formula	symmetry	theory	result
LaMoO4F	P2_1/c	r²SCAN	effective mass of holes at 21° to the bc-plane normal 3.6 m₀; hole mass along the b-axis 4.5 m₀; m*h (8° off [10−1]) 39 m₀
NaBiSi2O6	C2/c	r²SCAN	hole effective mass along the c axis 2.6 m₀; effective mass of holes normal to the (100) plane 6.0 m₀; hole mass along the b-axis 8.2 m₀
KVOCl4	C2	r2SCAN+rVV10	hole effective mass at 2° from the c axis 1.6 m₀; effective mass of holes at 2° to the bc-plane normal 7.7 m₀; hole mass along the b-axis 36 m₀
Ag2Zn2F7	P-1	r²SCAN	m*h (15° off [10−1]) 2.1 m₀; m*h (13° off [1−11]) 7.0 m₀; m*h (15° off [110]) 20 m₀
Nb3SBrCl6	P3m1	r2SCAN+rVV10	hole effective mass in the ab plane 7.5 m₀; hole effective mass along the c axis 8.9 m₀
C11H7BF9N3	P2_1	r2SCAN+rVV10	hole mass along the b-axis 26 m₀
Sr2ScTaS6	P2_1/c	r²SCAN	hole effective mass at 13° from the c axis 0.56 m₀; effective mass of holes at 13° to the bc-plane normal 0.72 m₀; hole mass along the b-axis 0.80 m₀
CsOsWO6	Imma	r²SCAN	mh* (∥ a) 0.65 m₀; hole effective mass along the c axis 3.4 m₀; hole mass along the b-axis 5.5 m₀
RbAgNpTe3	Cmcm	r2SCAN+rVV10	mh* (∥ a) 0.71 m₀; hole effective mass along the c axis 2.8 m₀; hole mass along the b-axis 38 m₀
BaZrSe3	Pnma	r2SCAN+rVV10	hole mass along the b-axis 0.64 m₀; mh* (∥ a) 0.65 m₀; hole effective mass along the c axis 0.70 m₀
AuRhS2	P2/c	r²SCAN	m*h (18° off [10−1]) 0.11 m₀; m*h (12° off [101]) 1.3 m₀; hole mass along the b-axis 1.9 m₀
C16H9NO6	Pc	r2SCAN+rVV10	mh* (∥ a) 2.0 m₀; hole effective mass perpendicular to the ab plane 7.1 m₀; hole mass along the b-axis 10 m₀
Lu2SnAt2	R-3m	r2SCAN+rVV10	hole effective mass in the ab plane 0.42 m₀; hole effective mass along the c axis 5.9 m₀
CrO(PO4)	P4/n	r2SCAN+U+rVV10	hole effective mass in the ab plane 5.0 m₀; hole effective mass along the c axis 31 m₀
Tl3PmHo2Se6	C2/m	r2SCAN+rVV10	hole effective mass perpendicular to the ab plane 0.17 m₀; mh* (∥ a) 0.43 m₀; hole mass along the b-axis 0.43 m₀
C8H8N18O8	P-1	r2SCAN+rVV10	effective hole mass along a direction 12 degrees from the crystallographic b axis 3.0 m₀; mh at 3° to [100] 5.6 m₀